[r²SCAN] MnRhSbO6 in C2/c, 121Sb Mössbauer spectrum: isomer shift against InSb (Sb) = 6.73 mm/s, quadrupole coupling (Sb) = -2.43 mm/s, field gradient Vzz (Sb) = 5.54 ×10²¹ V/m², field gradient's asymmetry (Sb) = 0.36
[r2SCAN+rVV10] Y4SbAs2 in Cmcm, Sb-121 Mossbauer data: isomer shift against InSb (Sb) = 1.59 mm/s, quadrupole coupling (Sb) = -5.14 mm/s, field gradient Vzz (Sb) = 11.7 ×10²¹ V/m², field gradient's asymmetry (Sb) = 0.89
[r²SCAN] La4RuSb in P21/m, Sb-121 Mossbauer data: isomer shift against InSb (Sb) = 1.22 mm/s, quadrupole coupling (Sb) = 2.18 mm/s, field gradient Vzz (Sb) = -4.97 ×10²¹ V/m², field gradient's asymmetry (Sb) = 0.29